crystal & case & method & remark & result \\
\hline
gas-phase reaction Te(OMe)2 → TeH(OMe) + HCHO & - & r2SCAN-D4//PBE0-D3(BJ) & not checked against measurements & ΔrH(298 K) 77.3 kJ mol⁻¹ \\
gas-phase reaction SiH2Cl2 → SiHCl + HCl & - & ωB97M-V//PBE0-D3(BJ) & - & ΔrH(298 K) 273.1 kJ mol⁻¹; G(products) − G(reactants) at 298 K and 1 bar 228 kJ mol⁻¹; G(products) − G(reactants) at 500 K and 1 bar 197 kJ mol⁻¹; G(products) − G(reactants) at 700 K and 1 bar 167 kJ mol⁻¹ \\
the gas-phase reaction HfCp2Cl2 + Si(OH)(CH3)(OSiH3)2 → Hf(OSi(CH3)(OSiH3)2)CpCl2 + CpH & second reactant: a molecular model of a silanol beside a methyl; surface modeled: a low-k organosilicate & r2SCAN-D4//ωB97X-D3(BJ) & not checked against measurements & reaction enthalpy ΔH$_r$ (298 K) -32.3 kJ mol⁻¹ \\
gas-phase ligand exchange CoCp2 + AlCl3 → CoCpCl + AlCpCl2 & - & r2SCAN-D4//ωB97X-D3(BJ) & not checked against measurements & reaction enthalpy ΔH$_r$ (298 K) 93.8 kJ mol⁻¹ \\
gas-phase reaction ZrI3 → ZrI2 + I & - & PBE0-D3(BJ) & not checked against measurements; a ground state's spin is unsure & heat of reaction, ΔH, at 298 K 356.2 kJ mol⁻¹; reaction entropy change, ΔS$_r$, at 298 K and 1 bar 136 J/(mol K) \\
gas-phase reaction SiH2(CH3)2 → SiH(CH3)2 + H & - & PBE0-D3(BJ) & not checked against measurements & heat of reaction, ΔH, at 298 K 371.0 kJ mol⁻¹; reaction entropy change, ΔS$_r$, at 298 K and 1 bar 125 J/(mol K) \\
gas-phase reaction Hf(CH3O)3Cp + SiH3OH → Hf(OSiH3)(CH3O)3 + CpH & second reactant: a molecular model of a lone silanol, in its smallest model; surface modeled: silica & PW6B95-D3(BJ)//ωB97X-D3(BJ) & not checked against measurements & reaction enthalpy ΔH$_r$ (298 K) -12.1 kJ mol⁻¹ \\
gas-phase silylation Cu(iPr-amd) + Si2H6 → Cu(SiH3) + SiH3N(C(CH3)(NCH(CH3)2))(CH(CH3)2) & iPr-amd: N,N'-diisopropylacetamidinate & ωB97M-V//ωB97X-D3(BJ) & not checked against measurements & reaction enthalpy ΔH$_r$ (298 K) -54.7 kJ mol⁻¹; reaction Gibbs energy Δ$_r$G at 100 °C and 1 bar -52.2 kJ mol⁻¹; reaction Gibbs energy Δ$_r$G at 200 °C and 1 bar -51.6 kJ mol⁻¹; reaction Gibbs energy Δ$_r$G at 300 °C and 1 bar -50.9 kJ mol⁻¹; reaction Gibbs energy Δ$_r$G at 400 °C and 1 bar -50.2 kJ mol⁻¹ \\
the gas-phase silylation InF3 + SiH4 → In(SiH3)F2 + HF & - & CCSD(T)//ωB97X-D3(BJ) & not checked against measurements & reaction enthalpy ΔH$_r$ (298 K) -19.8 kJ mol⁻¹ \\
gas-phase reaction CH3CHCCCH2 → CH2CCCCH2 + H2 & - & ωB97M-V//PBE0-D3(BJ) & not checked against measurements & heat of reaction, ΔH, at 298 K 163.5 kJ mol⁻¹ \\
gas-phase reaction TaI5 + HF → TaFI4 + HI & - & r2SCAN-D4//PBE0-D3(BJ) & - & ΔrH(298 K) -49.5 kJ mol⁻¹ \\
gas-phase proton-transfer reaction SiF$_4$ + CH$_3$OH → SiF$_3$OCH$_3$ + HF & - & CCSD(T)//ωB97X-D3(BJ) & - & reaction enthalpy ΔH$_r$ (298 K) 27.5 kJ mol⁻¹ \\